{"compound": "bilayer of SnSSe (S-Sn-Se from the bottom) on GaSe in AbbA AbC stacking", "system": "site order bottom to top, uppercase = anion, coherently strained layers", "method": "DFT (LDA)", "remark": "not checked against measurements", "energy measured from the AbbA BcA stacking sequence [meV per unit cell]": 75.28, "d_int (distance between the layers' facing atomic planes) [angstrom]": 3.706, "electrostatic potential jump from the vacuum below to the vacuum above [mV]": 238.7}
{"compound": "a bilayer of HfSSe (S-Hf-Se from the bottom) on GaSe midway between AbbA BcA and AbbA CaB stacking", "system": "sites lettered from the bottom, anions in capitals, strained to a common lattice", "method": "rev-vdW-DF2", "remark": "not checked against measurements; sensitive to the choice of valence shells", "energy measured from the AbbA BcA stacking sequence [meV per unit cell]": 19.10, "d_int (distance between the layers' facing atomic planes) [angstrom]": 3.235}